{"formula": "bare Cu(111)", "case": "band of the C-O stretch of CO bonded to Mo (the higher in wavenumber of 2 such; one mode per cell) at the reacting site after the step Mo(CO)6 → Mo(CO)5* + CO*, 0.9 nm² cell", "xc": "PBEsol", "remark": "such values missed their lab check in r2SCAN+rVV10; the product may have lower forms", "harmonic wavenumber [cm-1]": 2070}
{"formula": "hydroxylated (101) face of α-cristobalite SiO2 with 4.9 OH nm⁻² present as single silanols", "case": "gain peak (mostly the O-H stretch of weakly hydrogen-bonded OH bonded to Si; the higher in wavenumber of 2 such) in the infrared difference spectrum (after less before, reacting groups only, field normal to the surface, 20 cm-1 line width) of the step O-SiMe3* + [AlMe2(OiPr)]2 → O-Al2Me3(OiPr)2* + SiMe4 (earlier: SiMe3(NMe2) binds at O-H and loses NMe2 as HNMe2), computational cell 1.6 nm² in area", "xc": "r²SCAN+rVV10", "remark": "such values missed their lab check in r2SCAN+rVV10; the product may have lower forms", "harmonic wavenumber [cm-1]": 3747}
{"formula": "amorphous Si3N4 with 4.3 NH2 and 4.3 NH per nm²", "case": "band of the symmetric N-H stretch of weakly hydrogen-bonded NH2 bonded to Si (mixed with the symmetric N-H stretch of weakly hydrogen-bonded NH2 bonded to Hf and Si; one mode per cell) at the reacting site after the step N-H* + HfCl4 → N-HfCl3* + HCl, 1.2 nm² cell", "xc": "PBEsol", "remark": "such values missed their lab check in r2SCAN+rVV10; one small patch, and a learned potential made the glass; the product may have lower forms", "harmonic wavenumber [cm-1]": 3314}
{"formula": "indium phosphide (InP)", "case": "pair made of B replacing In and an interstitial H atom, charge +1, C3v symmetry, local vibrational mode: the 2nd highest of 10, 2-fold degenerate", "xc": "HSE06 at r²SCAN's lattice", "harmonic wavenumber (64-site cell, one k-point) [cm-1]": 653}
{"formula": "p(2×2)-O on Ru(0001) at a quarter monolayer in hcp hollows", "case": "band of the antisymmetric deformation of CH3 bonded to N (mixed with the umbrella of CH3 bonded to N; the highest in wavenumber of 3 such; one mode per cell) at the reacting site after the step SiMe3(NMe2) → SiMe3* + NMe2*, computational cell 1.0 nm² in area", "xc": "r²SCAN+rVV10", "remark": "such values missed their lab check in r2SCAN+rVV10; the product may have lower forms", "harmonic wavenumber [cm-1]": 1530, "harmonic wavenumber with D in place of H [cm-1]": 1149}
{"formula": "diamond(111), with one H on each top C atom", "case": "band of the umbrella of CH3 bonded to N (mixed with the antisymmetric deformation of CH3 bonded to N; 6 modes per cell) at the reacting site after the step C-H* + Hf(NMe2)4 → C-Hf(NMe2)3* + HNMe2, 0.9 nm² cell", "xc": "PBEsol", "remark": "the product may have lower forms", "harmonic wavenumber (intensity-weighted mean) [cm-1]": 1371}
{"formula": "4H-SiC(0001), with one OH on each top Si atom", "case": "band of the Mo-O stretch of O bonded to Mo (mixed with the bend of OH bonded to Si; one mode per cell) at the reacting site after the step O-H* + MoO2Cl2 → O-MoO2Cl* + HCl, 1.0 nm² cell", "xc": "PBEsol", "remark": "an idealized termination; the product may have lower forms", "harmonic wavenumber [cm-1]": 948}
{"formula": "hydroxylated α-Al2O3(0001) slab bearing 15.3 bridging OH per square nanometer of surface", "case": "band of the C-O stretch of CO bonded to Ru (the higher in wavenumber of 2 such; one mode per cell) at the reacting site after the step Ru(dmbd)(CO)3 → Ru(dmbd)(CO)2* + CO (dmbd = 2,3-dimethylbutadiene), computational cell 1.4 nm² in area", "xc": "rev-vdW-DF2", "remark": "such values missed their lab check in r2SCAN+rVV10; the product may have lower forms", "harmonic wavenumber [cm-1]": 1974}
{"formula": "zinc-blende AlAs", "sg": "F-43m", "case": "interstitial H next to interstitial H, charge 0, nearly D2d symmetry, local vibrational mode: the 2nd highest of 3, mainly a rattling of the whole H2 molecule, 2-fold degenerate", "xc": "r²SCAN", "harmonic wavenumber [cm-1]": 702, "harmonic wavenumber (64-site cell, one k-point) [cm-1]": 706, "harmonic wavenumber (D in place of H at both of the defect's H) [cm-1]": 501}
{"formula": "hydroxylated monoclinic HfO2(-111), with 2.3 terminal OH and 2.3 bridging OH per nm²", "case": "band of the antisymmetric Mo-Cl stretch of Cl bonded to Hf and Mo (one mode per cell) at the reacting site after the step O-H* + MoOCl4 → O-MoOCl3* + HCl, 1.3 nm² cell", "xc": "r²SCAN+rVV10", "remark": "such values missed their lab check in r2SCAN+rVV10; other bonds also changed, which the equation doesn't show; the product may have lower forms; less sure, as it couples to atoms that were held", "harmonic wavenumber [cm-1]": 354, "harmonic wavenumber with D in place of H [cm-1]": 353}
{"formula": "gallium nitride (GaN)", "case": "pair made of B replacing Ga and an interstitial Be atom, charge +2, Cs symmetry, local vibrational mode: the 9th highest of 13, in a phonon gap", "xc": "r²SCAN", "remark": "its lab check passed, but had no case like this", "harmonic wavenumber [cm-1]": 428, "harmonic wavenumber (¹⁰B in place of ¹¹B at the defect's B) [cm-1]": 428, "harmonic wavenumber (¹⁵N in place of ¹⁴N at an N 1.64 Å from the defect's Be) [cm-1]": 423}
{"formula": "AlN(10-10) with all Al on-top sites singly occupied by NH2 and all N on-top sites by H", "case": "band of the torsion of NH2 bonded to Al (mixed with the wag of NH2 bonded to Al; rock of NH2 bonded to Al; one mode per cell) at the reacting site before the step N-H* + HfCl4 → N-HfCl3* + HCl, computational cell 0.9 nm² in area", "xc": "PBEsol", "remark": "less sure, as it couples to atoms that were held", "harmonic wavenumber [cm-1]": 620}
{"formula": "clean Si(001)-2×1", "case": "band of the symmetric stretch of H bonded to Ge and Si (one mode per cell) at the reacting site after the step Ge2H6(g) → Ge2H5* + H* (at neighbouring atoms of two dimers in one row (bare Si and bare Ge)), 2.4 nm² cell", "xc": "PBEsol", "remark": "the product may have lower forms", "harmonic wavenumber [cm-1]": 894}
{"formula": "wurtzite beryllium oxide", "case": "pair made of a Be-site vacancy and an interstitial H atom, charge -1, Cs symmetry, local vibrational mode: the 2nd highest of 3, a bend or wag of H across its bond to O", "xc": "HSE06 at r²SCAN's lattice", "remark": "may lie within the host's longitudinal optical band", "harmonic wavenumber [cm-1]": 1123}
{"formula": "cadmium telluride (CdTe)", "case": "pair made of Cl replacing Te and P replacing Te, charge 0, Cs symmetry, local vibrational mode: the 2nd highest of 4", "xc": "RPBE at r²SCAN's lattice", "harmonic wavenumber (64-site cell, one k-point) [cm-1]": 308}
{"formula": "hexagonal germanium dioxide", "case": "pair made of F replacing O and Si replacing Ge, charge +1, C1 symmetry, local vibrational mode: the 3rd highest of 9", "xc": "PBEsol at r²SCAN's lattice", "remark": "its lab check passed, but had no case like this; may lie within the host's longitudinal optical band", "harmonic wavenumber [cm-1]": 996}
{"formula": "clean W(110)", "case": "band of the rock of CH3 bonded to Si and W (mixed with the rock of CH3 bonded to Si; the higher in wavenumber of 2 such; one mode per cell) at the reacting site after the step SiMe3(NMe2) → SiMe3* + NMe2*, computational cell 1.1 nm² in area", "xc": "rev-vdW-DF2", "remark": "such values missed their lab check in r2SCAN+rVV10; the product may have lower forms", "harmonic wavenumber [cm-1]": 822}
{"formula": "GaAs(110) with all Ga on-top sites singly occupied by OH and all As on-top sites by H", "case": "band of the bend of OH bonded to Ga (5 modes per cell) at the reacting site before the step O-H* + MoO2Cl2 → O-MoO2Cl* + HCl, computational cell 1.4 nm² in area", "xc": "rev-vdW-DF2", "harmonic wavenumber (intensity-weighted mean) [cm-1]": 841}
{"formula": "A-type lanthanum oxide", "case": "pair made of Sr replacing La and an interstitial H atom, charge 0, C1 symmetry, local vibrational mode: the highest of 3, mainly a stretch of O-H", "xc": "r²SCAN", "remark": "rough, as the stretch pulls hard on its neighbours", "harmonic wavenumber [cm-1]": 3517, "harmonic wavenumber (D in place of the defect's H) [cm-1]": 2564, "harmonic wavenumber (¹⁸O in place of ¹⁶O at an O 0.97 Å from the defect's H) [cm-1]": 3505}
{"formula": "bare Mo(110)", "case": "band of the bend of CH bonded to two C and Ru (mixed with the C-C stretch of CH bonded to two C and Ru; the 4th highest in wavenumber of 6 such; 2 modes per cell) at the reacting site after the step RuCp2 → Ru(C5H5)* + C5H5*, 1.1 nm² cell", "xc": "rev-vdW-DF2", "remark": "such values missed their lab check in r2SCAN+rVV10; the product may have lower forms", "harmonic wavenumber (intensity-weighted mean) [cm-1]": 992}
{"formula": "Ge(111) with 100% of its topmost atoms present as Ge–H (one H each)", "case": "band of the bend of GeH bonded to three Ge (8 modes per cell) at the reacting site after the step Ge-H* + MoO2Cl2 → Ge-MoO2Cl* + HCl, computational cell 1.2 nm² in area", "xc": "r²SCAN+rVV10", "remark": "the product may have lower forms", "harmonic wavenumber (intensity-weighted mean) [cm-1]": 571, "harmonic wavenumber with D in place of H [cm-1]": 408}
{"formula": "c-boron nitride", "case": "pair made of Si replacing B and an interstitial H atom, charge 0, C3v symmetry, local vibrational mode: the highest of 2, mainly a stretch of Si-H", "xc": "PBEsol at r²SCAN's lattice", "harmonic wavenumber [cm-1]": 2587}
{"formula": "monoclinic zirconia", "sg": "P2_1/c", "case": "pair made of Mg replacing Zr and Si replacing Zr, charge -2, C1 symmetry, local vibrational mode: the highest of 3", "xc": "PBEsol at r²SCAN's lattice", "remark": "its lab check passed, but had no case like this; the structure may be metastable in r2SCAN", "harmonic wavenumber [cm-1]": 888}
{"formula": "zircon (ZrSiO4)", "case": "pair made of Y replacing Zr and an interstitial H atom, charge 0, C1 symmetry, local vibrational mode: the 3rd highest of 4, in a phonon gap", "xc": "HSE06 at r²SCAN's lattice", "remark": "its lab check passed, but had no case like this; the structure may be metastable in r2SCAN", "harmonic wavenumber [cm-1]": 789}